1. scission of chemisorbed CH$_3$C(C)C(CH$_2$)CH$_3$ into adsorbed CH$_3$C(C)C(CH)CH$_3$ and adsorbed H on CsCl-type RuSi(110) with Ru/Si termination: rev-vdW-DF2 r(C···H) of the scissile bond in the transition structure 1.65 Å, magnitude of the TS imaginary frequency with the slab atoms held fixed 752 cm^-1, net Bader charge of the adsorbate at the transition state -1.50 e, ZPE correction to the forward barrier -0.14 eV
2. Si$_3$N$_4$/GaN(1$\bar{1}$00) interface, N atom (bonded to 3 Si at 1.76 to 1.78 Å; 5.5 Å into the amorphous Si3N4 from the interface) in a stack: HSE06 (remark: one small model of the interface) IAO partial charge on N in the ground state -1.12 e
3. amorphous InGaZnO4, O atom (bonded to 3 In; 3.17 Å from the defect) at an O vacancy (charge 0; the missing O was bonded to 2 In and 1 Ga; nearest metals Ga at 1.7 Å, In at 1.9 Å, In at 2.7 Å, In at 3.5 Å and In at 3.6 Å): HSE06 on r²SCAN geometries (remark: such values missed their lab check; a learned potential made the glass) C_Q(¹⁷O) 5.66 MHz
4. amorphous Al$_2$O$_3$ surface with OH at an areal density of 7.2 nm⁻², O atom (bonded to C, and to Al of the surface) of intact adsorbed MeCHO, coverage 0.90 per nm²: HSE06 ΔSCF on r²SCAN+rVV10 geometries (remark: not checked against measurements; one small patch, and a learned potential made the glass; the surface is metastable, as it has a lower form; at best metastable, as a reacted form is lower; less sure, as electrons probably drifted into a level that the hole pulls down) core-level O 1s binding-energy shift (relative to O bonded to C in gaseous MeCHO) 0.49 eV
5. SiH$_2$ adsorbate on the Co/Si-terminated CoSi(100) slab with a pre-existing Si adlayer of 12.8 atoms nm⁻², 1.17 nm² cell: r²SCAN+rVV10//rev-vdW-DF2 (remark: the same calculation in rev-vdW-DF2 missed its lab check on clean surfaces; the slab's lower magnetic state isn't used) E$_{form}$ using SiH$_4$ gas and H$_2$ gas as references -0.35 eV, coverage-induced change in adsorption energy from the clean surface (positive if weaker) 0.83 eV
6. LaAuAl$_3$ [I4mm, tetragonal], r2SCAN structure: HSE06 + Boltzmann transport with a constant relaxation time (remark: the same calculation in r2SCAN missed its lab check on Hall coefficients for a constant mean free path) ordinary Hall coefficient for B ∥ a and ω$_{cτ}$ ≪ 1 at 295 K (R$_H$ < 0 for electrons) 1.43 ×10⁻¹⁰ m³/C, weak-field ordinary Hall constant at 295 K for a c-axis field (positive if hole-like) 0.386 ×10⁻¹⁰ m³/C, directional mean of the ordinary Hall coefficient for ω$_{cτ}$ ≪ 1 at 295 K (R$_H$ < 0 for electrons) 1.08 ×10⁻¹⁰ m³/C
7. isolated neutral N–Cu diatomic system, lowest electronic state found, relative to the separate atoms: scalar-relativistic r²SCAN (remark: not checked against measurements) V(r = 0.125 Å) 9780.3 eV, V(r = 0.15 Å) 7065.2 eV, V(r = 0.2 Å) 3999.3 eV, V(r = 0.25 Å) 2471.3 eV, V(r = 0.3 Å) 1641.5 eV, V(r = 0.35 Å) 1146.3 eV
8. Co(0001): cyclo[CH$_2$CH$_2$CH$_2$CH$_2$CHCH]* → cyclo[CH$_2$CH$_2$CH$_2$CHCHCH]* + H*: RPBE//rev-vdW-DF2 transition-state level on the energy profile, with the gas-phase reactant as zero 0.88 eV
9. Sr-substituted rutile TiO$_2$ with interstitial hydrogen (8-f.u. supercell, 1 Sr_Ti, 2 H_i), lowest arrangement found, stress-free, space group Cm: PBEsol (remark: not checked against measurements; the rutile cell is partly reconstructed) lowest optical phonon frequency ω(Γ) for the 26-atom cell with no LO-TO correction 61 cm^-1, maximum optical phonon frequency at Γ (26-atom cell, LO–TO splitting neglected) 3504 cm^-1
10. HfCp2Cl2 adsorbed on dried amorphous SiO2, with strained, exposed Si and 1.4 free OH per nm², coverage 0.69 per nm², intact: RPBE-D3//r²SCAN+rVV10 (remark: the same calculation in r2SCAN+rVV10 missed its lab check; one small patch, and a learned potential made the glass; the surface is metastable, as it has a lower form) E$_{slab}$+ads − E$_{slab}$ − E$_{ads}$,free -0.80 eV
11. CpH adsorbed on bare CoSi2(111), ending in a Si-Co-Si trilayer, coverage 0.91 per nm², intact: vdW-DF2 (remark: the slab relaxes otherwise than in r2SCAN+rVV10; may include a relaxation of the slab itself) shortest bond length between an C atom of the adsorbate and an Si atom of the surface 2.02 Å
12. baddeleyite (zirconium oxide), $\mathrm{As_{O}}$, charge -1, on the O site with 3 Zr at 2.05 to 2.16 Å, atom: As with 5 Zr at 2.46 to 3.08 Å and 8 O at 2.75 to 3.11 Å, part of the defect: PBEsol ΔSCF on r²SCAN geometries (remark: such values missed their lab check) As 3d core-level shift with respect to As_Zr in the +1 charge state -5.69 eV
13. Si–O bond cleavage in Si(OH)$_3$-OSiH$_3$ (a cluster model of SiO$_2$) by NH$_3$ in aqueous solution, 3 further explicit waters, etchant at 1 mol/L, associative path: LC-ωPBE-D3(BJ)/SMD//B3LYP-D4 (remark: this method missed its lab check) reactant-complex free energy at 25 °C, referenced to the free reactants 23.7 kJ/mol, first transition-state free energy referenced to the reactants at infinite separation (silicon–nitrogen bond formation, 25 °C) 55.1 kJ/mol, ΔG(separated reactants → intermediate adduct) at 25 °C 41.0 kJ/mol, ΔG$_{TS2}$ relative to the free reactants (Si-O breaking, T = 25 °C) 115.3 kJ/mol, ΔG of the product complex vs. separated reactants (25 °C) 78.6 kJ/mol
14. gas-phase dissociation In(EtCp)Me⁻ (rearranged) → InMe⁻ + EtCp: ωB97M-V//ωB97X-D3(BJ) (remark: not checked against measurements) dissociation energy D_0 2.80 eV
15. Re on W's site in amorphous W2N, mean over sites: RPBE on r²SCAN geometries (remark: not checked against measurements; a learned potential made the glass; sites were chosen for an easy hop of the host's atom) binding energy of the solute–V_W pair at neighbouring sites (positive = bound) 0.08 eV, vacancy-mediated migration barrier into an adjacent W vacancy 1.85 eV, activation energy of the vacancy hop relative to that of W itself (difference in barriers minus vacancy binding) 0.17 eV
16. gaseous WF6(NMe3)⁻, doublet, in loosely held pieces, anion of: hexafluoro(trimethylamine)tungsten: ωB97X-D3(BJ) shortest W–F interatomic distance 1.883 Å, distance between the tungsten and nitrogen atoms 4.971 Å